Computed values

LDA predicts that TiZrS4 (P-3m1) (-2.4% biaxial strain in the (0001) plane) has an E(ε) − E(0) of 12.75 meV/atom and an average in-plane stress (tensile positive) of -4.598 GPa. PBEsol predicts that FeCo2 (R3m) (biaxial ε∥ = -1.5%, (10-10) plane) (remark: doubtful) has an E(ε) − E(0) of 5.908 meV/atom. PET-MAD-S 1.6 (machine-learned potential) gives InGaPSb (P3m1) (biaxial ε∥ = -1%, (0001) plane) an E(ε) − E(0) of 1.520 meV/atom and an average in-plane stress (tensile positive) of -0.930 GPa. PBE gives cubic LaAlO3 (Pm-3m) (uniaxial [001] strain of +3%, laterally clamped) an E(ε) − E(0) of 8.948 meV/atom and a stress along the uniaxial loading direction (positive for tension) of 8.633 GPa. SevenNet-0 (machine-learned potential) gives CuAu-ordered GaAlN2 (P-4m2) (shear strain of +1.5% between the [110] and [001] directions) an E(ε) − E(0) of 1.112 meV/atom and a σ_shear of 2.126 GPa. AM05 predicts that a two-dimensional structure of PbZnTe2 (in-plane εxx = εyy = +0.5%) has an E(ε) − E(0) of 0.359 meV/atom and an average in-plane stress σ2D (+ tensile, − compressive) of 0.278 N/m. PBEsol gives Sc3AlN4 (Cmmm) (+1.6% biaxial strain in the (001) plane, other dimensions held) an E(ε) − E(0) of 8.299 meV/atom and an average in-plane stress (tensile positive) of 7.995 GPa. PBE+D3(BJ) predicts that Zr2TiMoSe8 (P2/m) (uniaxial [010] strain of -4.5%, laterally clamped) has an E(ε) − E(0) of 17.39 meV/atom and a stress along the uniaxial loading direction (positive for tension) of -5.980 GPa. LDA predicts that CaCd2ZnO4 (Pm) (shear strain of +1.2% between the [010] and [001] directions) has an E(ε) − E(0) of 0.114 meV/atom and a σ_shear of 0.191 GPa. PBEsol predicts that GaN (ε_[0001] = +2%, uniaxial) has an E(ε) − E(0) of 4.765 meV/atom and a stress along the uniaxial loading direction (positive for tension) of 6.907 GPa. rev-vdW-DF2 predicts that HfO2 (P4_2/nmc) (biaxial ε∥ = +1.5%, (001) plane) has an E(ε) − E(0) of 9.144 meV/atom and an average in-plane stress (tensile positive) of 8.787 GPa. PET-OMAD-S (machine-learned potential) predicts that In3PAsSb (Imm2) (biaxial ε∥ = -0.75%, (001) plane) has an E(ε) − E(0) of 0.645 meV/atom and an average in-plane stress (tensile positive) of -0.480 GPa. r²SCAN+rVV10 predicts that HfZrN (Cmmm) (biaxial ε∥ = -0.8%, (100) plane) (remark: doubtful: it includes the strain energy of another functional's geometry) has an E(ε) − E(0) of 7.189 meV/atom. GFN1-xTB (tight binding) gives SiSn (P3m1) (biaxial ε∥ = -1.5%, (0001) plane) an E(ε) − E(0) of 3.347 meV/atom and an average in-plane stress (tensile positive) of -1.308 GPa. WC predicts that a sheet of GaS (+1.2% biaxial strain in its plane) has an E(ε) − E(0) of 2.708 meV/atom and an average in-plane stress σ2D (+ tensile, − compressive) of 1.185 N/m. PBE gives alpha-cristobalite SiO2 (P43212) (+2% uniaxial strain along [110]) an E(ε) − E(0) of 0.832 meV/atom and a stress along the uniaxial loading direction (positive for tension) of 1.141 GPa. PET-OMat-S (machine-learned potential) predicts that Sr2GaAl2Ge (Pmm2) (biaxial ε∥ = +1.5%, (100) plane) has an E(ε) − E(0) of 3.411 meV/atom and an average in-plane stress (tensile positive) of 1.351 GPa. PET-OMAD-S+D3(BJ) (machine-learned potential) gives WMo3S8 (Cm) (ε_[010] = +1%, uniaxial) an E(ε) − E(0) of 1.105 meV/atom and a stress along the uniaxial loading direction (positive for tension) of 2.198 GPa. GFN1-xTB (tight binding) predicts that In2Ga5AlP8 (P3m1) (ε_[1-100] = +2%, uniaxial) has an E(ε) − E(0) of 2.692 meV/atom and a stress along the uniaxial loading direction (positive for tension) of 1.876 GPa. PBE predicts that Sn2GeSi (C2/m) (+4.5% biaxial strain in the (100) plane, other dimensions held) has an E(ε) − E(0) of 40.15 meV/atom and an average in-plane stress (tensile positive) of 4.484 GPa. PBE+D3(BJ) gives In2Ga6Te3Se5 (P3m1) (shear strain of +2.4% between the [1-100] and [0001] directions) an E(ε) − E(0) of 0.490 meV/atom and a σ_shear of 0.234 GPa. SevenNet-l3i5 (machine-learned potential) predicts that KLiTa2O6 (R3) (ε_[0001] = +3%, uniaxial) has an E(ε) − E(0) of 6.377 meV/atom and a stress along the uniaxial loading direction (positive for tension) of 5.323 GPa. CHGNet 0.3.0 (machine-learned potential) predicts that KSrCO3F (P-6m2) (+1.5% uniaxial strain along [0001]) has an E(ε) − E(0) of 0.846 meV/atom and a stress along the uniaxial loading direction (positive for tension) of 1.080 GPa. MACE-MPA-0+D3(BJ) (machine-learned potential) predicts that MgZn3O4 (R3m) (-1% uniaxial strain along [1-100]) has an E(ε) − E(0) of 0.433 meV/atom and a stress along the uniaxial loading direction (positive for tension) of -1.122 GPa. PET-OMat-S (machine-learned potential) gives Hf2ZrTiN4 (P2/m) (-0.5% biaxial strain in the (001) plane) an E(ε) − E(0) of 0.729 meV/atom and an average in-plane stress (tensile positive) of -2.058 GPa. PET-OMAD-S (machine-learned potential) predicts that La2Pd2ZnSn (Pc) (+2.4% biaxial strain in the (100) plane, other dimensions held) has an E(ε) − E(0) of 11.60 meV/atom and an average in-plane stress (tensile positive) of 3.171 GPa. CHGNet 0.3.0 (machine-learned potential) predicts that Zr3Co8Al (R3m) (ε_[0001] = -3.6%, uniaxial) has an E(ε) − E(0) of 6.465 meV/atom and a stress along the uniaxial loading direction (positive for tension) of -4.439 GPa. PBEsol gives ZnS (P3m1) (-1% biaxial strain in the (0001) plane) an E(ε) − E(0) of 2.153 meV/atom and an average in-plane stress (tensile positive) of -1.650 GPa. SevenNet-0+D3(BJ) (machine-learned potential) gives MgSiNSb (P3m1) (ε_[0001] = +1%, uniaxial) (remark: doubtful: it relaxed to a cell whose proportions differ from the given one's by over 8%) an E(ε) − E(0) of 0.517 meV/atom and a stress along the uniaxial loading direction (positive for tension) of 0.889 GPa. PET-OMat-S (machine-learned potential) gives V6SnSb (Pm-3) (+2% biaxial strain parallel to (110), zero out-of-plane strain) an E(ε) − E(0) of 11.88 meV/atom and an average in-plane stress (tensile positive) of 6.046 GPa. SevenNet-l3i5 (machine-learned potential) predicts that a sheet of WMoTe4 (+0.8% biaxial strain in its plane) has an E(ε) − E(0) of 1.432 meV/atom and an average in-plane stress σ2D (+ tensile, − compressive) of 0.767 N/m. LDA predicts that AlBN2 (P-4m2) (+2.4% shear strain between [100] and [001]) has an E(ε) − E(0) of 3.127 meV/atom and a σ_shear of 5.276 GPa.